First-principles data

r²SCAN gives interstitial B at the coincidence interface of tetragonal MoSi2(110) with N-terminated TiN(111) (one solute atom per 0.71 nm², matched at 4:9 surface cells, rotated by 0.1°, TiN strained by 0.9% and 0.6%) (remark: not checked against measurements; an idealized interface, with no sites tried inside the TiN; the fracture surfaces are metastable) a free-surface segregation energy from an interstitial site in bulk MoSi2 (negative if bound) (solute on the TiN fracture surface) of -3.93 eV.

r2SCAN with HSE06 band edges predicts that Ce on Si's site in diamond cubic Si (Fd-3m) (remark: not converged with the cell's size; less sure for a partly filled d or f shell; a charge may not be stable; not checked against measurements) has a transition level above valence band (+1/0) of 0.66 eV, a transition level below conduction band (+1/0) of 0.48 eV, a transition level above valence band (0/-1) of 0.79 eV and a transition level below conduction band (0/-1) of 0.35 eV.

PBE0-D3(BJ)//ωB97X-D3(BJ) gives gaseous Mo(EtCp)2 (name: bis(ethylcyclopentadienyl)molybdenum) (remark: the singlet is spin-contaminated, so the true gap is probably about twice this) an electronic energy of the singlet relative to the triplet of 0.28 eV.

rev-vdW-DF2 gives CpH adsorbed on Sc/Si-terminated ScSi(010) (axes c < a < b) a shortest bond from adsorbate C to surface Sc of 2.54 Å and a longest C-C bond length within the adsorbate of 1.55 Å.

rev-vdW-DF2 gives the reaction RhCp(CO)2* + O* → Rh(cyclo[CCHCHCHCH])(CO)2* + OH* on Rh(211) (remark: this method missed its lab check; a bond is so stretched that an adsorbate may be little more than its pieces; the barrier may be far too high, as the path may not begin at the reactant's lowest pose) an activation barrier from the separately adsorbed reactants of 1.53 eV.

a collision-limit estimate on CCSD(T)//PBE0-D3(BJ) gives the gas-phase reaction GaCl2I → GaCl2 + I (remark: not checked against measurements) a log10 of an upper bound on the high-pressure rate constant in s⁻¹ (200 °C) of -15.0, a log10 of an upper bound on the high-pressure rate constant in s⁻¹ (300 °C) of -9.5 and a log10 of an upper bound on the high-pressure rate constant in s⁻¹ (400 °C) of -5.7.

ωB97M-V/SMD//B3LYP-D4 predicts that the transition state in the aqueous cleavage of the Ga-N bond of GaCl2(H2O)-NH2 (a cluster model of GaN) by acid hydrolysis with H3O⁺ (3 further explicit waters, etchant at 1 mol/L, hydrolysis; at this point: Ga-N breaks and H transfer) has a Ga-N Wiberg bond order (bond to the leaving group) of 0.13, an intrinsic atomic orbital charge on the central Ga of 1.06 e and an intrinsic atomic orbital charge on the leaving N of -0.83 e.

r2SCAN with spin–orbit coupling + Boltzmann transport with a constant relaxation time gives Hf5Sn4 (P63/mcm, no. 193) (DFT-r2SCAN optimised crystal structure) (remark: the same calculation in r2SCAN missed its lab check on Hall coefficients for a constant mean free path; so anisotropic that a polycrystal's value can lie far from the mean) an ordinary weak-field Hall coefficient at 295 K (negative if electron-like) (field along a) of -0.509 ×10⁻¹⁰ m³/C, an ordinary weak-field Hall coefficient at 295 K (negative if electron-like) (field along c) of 3.34 ×10⁻¹⁰ m³/C and an ordinary weak-field Hall coefficient at 295 K (negative if electron-like) (averaged over directions) of 0.773 ×10⁻¹⁰ m³/C.

ωB97M-V/SMD//B3LYP-D4 predicts that the aqueous cleavage of the Si-N bond of Si(OH)3-N(SiH3)2 (a cluster model of silicon nitride) by water (helped by NH4⁺) (associative pathway, 3 additional explicit waters, etchant concentration 1 mol/L) (remark: this method missed its lab check; ωB97M-V's Si-N barriers are far below those from measured etch rates) has a Gibbs energy barrier at 25 °C (largest rise from the reactants or any minimum reached first) of 99.1 kJ/mol, a log10 of the Eyring rate per bond in s⁻¹ (25 °C, 1 mol/L of etchant) of -4.6 and a log10 of the second-order Eyring rate constant per bond in L mol⁻¹ s⁻¹ (25 °C, dilute limit) of -4.6.

DD-PBE0 predicts that F on O's site in amorphous In-Zn oxide (In:Zn = 1:2) (at an O site originally bonded to Zn at 1.96 Å, Zn at 2.03 Å, In at 2.06 Å, In at 2.46 Å, Fermi level at the conduction band minimum, against ½F2 and ½O2) (remark: a learned potential made the glass; not checked against measurements; one site in one model) has a formation energy (charge +1) of -1.23 eV and a formation energy (charge -1) of -0.32 eV.

r2SCAN ΔSCF on HSE06 geometries predicts that an Al atom (bonded to 4 O at 1.75 to 1.84 Å; 2.3 Å from the defect's centre; 0.7 Å into the amorphous Al2O3 from the interface) at an O vacancy (charge 0; 0.4 Å into the amorphous Al2O3 from the interface) in a stack of amorphous InGaZnO4 capped with amorphous Al2O3 (remark: atoms' shifts narrowly missed their lab check; one small model of the interface; includes a wider rearrangement of the stack; the frozen core made Al's shifts 12% off in test molecules) has a core-level Al 2p binding-energy shift (relative to the mean line inside the amorphous Al2O3 without the defect) of 0.01 eV.

r2SCAN+rVV10 on r2SCAN geometries gives cleavage on the (001) plane of TaAl3 (I4/mmm) (D022 structure, cut between atomic planes 2.12 Å apart, with Al outermost on one side and Ta and Al on the other) (remark: not checked against measurements) a relaxed work of separation (both faces together, in the 1×1 cell) of 4.84 J/m², a rigid work of separation (both faces together, unrelaxed) of 5.05 J/m² and a peak traction (in rigid separation, estimated at r2SCAN's peak opening) of 31.7 GPa.